{"compound": "TlInBi2", "space_group": "Pmma", "system": "(100) surface, 9.7 Å film", "method": "GGA-PBEsol", "mean NN distance [Å]": 3.224, "film thickness t from the outermost nuclear positions [Å]": 7.674, "shortest nearest-neighbor distance [Å]": 3.103}
{"compound": "chalcopyrite ZGP", "space_group": "I4̄2d, no. 122", "system": "(110) surface plane, film 3.8 angstroms in thickness", "method": "LDA", "ionization potential (IP) [eV]": 5.75}
{"compound": "tetragonal VS₂ (vanadium disulfide)", "space_group": "P4₂/mnm, no. 136", "system": "(100) surface plane, film 14.2 angstroms in thickness", "method": "GGA-PBEsol", "D(E) averaged from about 0.2 eV below to about 0.2 eV above EF [states/eV per atom]": 0.799}
{"compound": "beta-Y2Si2O7", "space_group": "C2/m", "system": "Ga substituting for Si, 16.7% Ga", "method": "r²SCAN", "total magnetization of the cell [Bohr magnetons]": 1, "largest atomic spin magnetic moment [Bohr magnetons]": 0.365}